Ca3SnSi2O9 (P21/c): theory against experiment

### Static dielectric constant
| source | value | notes |
|---|---|---|
| r2SCAN meta-GGA | 9.47 | calculated |
| measured | 8.4 | ceramic, microwave frequency, sintered at 1400 C |